Simulation summary

1. Cs₄SnTeS₃ (R3m, rhombohedral): PET-OMAD-S (machine-learned potential) transverse speed of sound in a polycrystal 1.074 km/s, elastic Debye temperature 104.8 K
2. Sc₄AlInN₆ (C2/m, monoclinic): r2SCAN transverse speed of sound in a polycrystal 5.383 km/s, elastic Debye temperature 795.0 K
3. GaAl₃As₂Sb₂ (Pm, monoclinic): PBE+D3 transverse speed of sound in a polycrystal 2.861 km/s, elastic Debye temperature 317.5 K
4. ZnCdHg₁₀Te₁₂ (P1, triclinic): PET-OMAD-S (machine-learned potential) transverse speed of sound in a polycrystal 1.232 km/s, elastic Debye temperature 132.7 K
5. Cd₈Te₆SeS (F4̄3m, cubic): PET-OMAD-S (machine-learned potential) transverse speed of sound in a polycrystal 1.485 km/s, elastic Debye temperature 156.6 K
6. BaZrAl4SiGe3 (Pm): MACE-MPA-0 (machine-learned potential) transverse speed of sound in a polycrystal 2.524 km/s, elastic Debye temperature 301.4 K
7. Zn₄ZrSnSiGeN₈ (P1, triclinic): PET-MAD-S 1.6+D3(BJ) (machine-learned potential) transverse speed of sound in a polycrystal 3.655 km/s, elastic Debye temperature 530.9 K
8. RbNaS3 (Cmc21): PBEsol transverse speed of sound in a polycrystal 1.948 km/s, elastic Debye temperature 215.4 K
9. Ba2NbRuO6 (Fm-3m): MACE-MPA-0 (machine-learned potential) transverse speed of sound in a polycrystal 3.121 km/s, elastic Debye temperature 433.1 K
10. Cu₂NiO₄ (Imma, orthorhombic): SevenNet-0 (machine-learned potential) (remark: doubtful: it relaxed to a cell whose proportions differ from the given one's by over 8%) transverse speed of sound in a polycrystal 1.829 km/s, elastic Debye temperature 285.2 K
11. PdNiSi2 (Pmm2): PBEsol transverse speed of sound in a polycrystal 2.472 km/s, elastic Debye temperature 356.4 K
12. CdHg4STe4 (Cm): PET-MAD-S 1.6 (machine-learned potential) transverse speed of sound in a polycrystal 1.322 km/s, elastic Debye temperature 137.6 K
13. ScIn₂Al₃N₆ (P31m, trigonal): PET-OMat-S (machine-learned potential) transverse speed of sound in a polycrystal 3.973 km/s, elastic Debye temperature 560.7 K
14. TaNbW₂S₅O₃ (Cm, monoclinic): PET-MAD-S 1.6 (machine-learned potential) transverse speed of sound in a polycrystal 3.082 km/s, elastic Debye temperature 407.8 K
15. K₂Y₂SO₃ (Pm, monoclinic): MACE-MPA-0 (machine-learned potential) transverse speed of sound in a polycrystal 2.903 km/s, elastic Debye temperature 358.7 K
16. HfNbW₄Zr₂Si₈ (Pm, monoclinic): PET-OMat-S (machine-learned potential) transverse speed of sound in a polycrystal 3.078 km/s, elastic Debye temperature 409.2 K
17. ZrSnGe2O8 (C222): PBEsol transverse speed of sound in a polycrystal 3.234 km/s, elastic Debye temperature 468.4 K
18. luzonite Al₀.₂₅Ga₀.₇₅As: GFN1-xTB (tight binding) transverse speed of sound in a polycrystal 2.286 km/s, elastic Debye temperature 265.2 K
19. YScAl₄N₆ (Pm, monoclinic): PET-MAD-S 1.6+D3(BJ) (machine-learned potential) transverse speed of sound in a polycrystal 5.278 km/s, elastic Debye temperature 799.8 K
20. Zn3CdP8 (C222): PET-OMAD-S (machine-learned potential) transverse speed of sound in a polycrystal 2.846 km/s, elastic Debye temperature 353.6 K
21. Ni₄FePt₃ (I4/mmm, tetragonal): MACE-MPA-0 (machine-learned potential) transverse speed of sound in a polycrystal 2.536 km/s, elastic Debye temperature 359.0 K
22. Pd₈SnPb₃Ge₄ (Cm, monoclinic): PET-OMAD-S (machine-learned potential) transverse speed of sound in a polycrystal 1.754 km/s, elastic Debye temperature 224.5 K
23. Ba3Mg2ZnB3O9F3 (R3): SevenNet-l3i5 (machine-learned potential) transverse speed of sound in a polycrystal 2.664 km/s, elastic Debye temperature 368.2 K
24. Mg₃ZnSn₂Ge₂N₈ (P1, triclinic): PET-OMat-S (machine-learned potential) transverse speed of sound in a polycrystal 3.841 km/s, elastic Debye temperature 539.4 K
25. Bi2SeS2 (Pnma): PBEsol transverse speed of sound in a polycrystal 1.367 km/s, elastic Debye temperature 155.7 K
26. KAgO₂ (P2₁/c, monoclinic): PBEsol transverse speed of sound in a polycrystal 2.377 km/s, elastic Debye temperature 320.6 K
27. TaMoC₂ (Imm2, orthorhombic): PBEsol transverse speed of sound in a polycrystal 4.099 km/s, elastic Debye temperature 614.4 K
28. Ni₂CuAg₃ (Amm2, orthorhombic): MACE-MPA-0 (machine-learned potential) transverse speed of sound in a polycrystal 2.049 km/s, elastic Debye temperature 279.4 K
29. In4GaAs5 (Imm2): MACE-MPA-0+D3(BJ) (machine-learned potential) transverse speed of sound in a polycrystal 2.009 km/s, elastic Debye temperature 222.2 K
30. Al₄MgZnO₈ (F4̄3m, cubic): rigid-ion Morse (force field) transverse speed of sound in a polycrystal 4.502 km/s, elastic Debye temperature 713.2 K
31. Rb₂KNaS₆ (Cm, monoclinic): PBEsol transverse speed of sound in a polycrystal 1.869 km/s, elastic Debye temperature 208.8 K
32. BaSrC₄N₄S₄ (C2, monoclinic): PET-OMat-S (machine-learned potential) transverse speed of sound in a polycrystal 2.101 km/s, elastic Debye temperature 250.0 K